Simulation summary

1. In₈Ag₃Ba₃ (space group Immm): DFT (r2SCAN) unscreened Drude plasma energy 3.28 eV, lowest principal unscreened plasma frequency 2.99 eV, energy of the lowest plasmon mode 10.15 eV, negative of the ratio of the real to the imaginary part of the permittivity at 633 nm 0.24, solar absorptance at zero transmittance 39 %, daylight transmittance of a 10 nm film 21 %
2. CrMo₄V₅ (space group P4/mmm): DFT (r2SCAN) magnetisation μ_0M 0.027 T, spin polarization at the Fermi level -16 %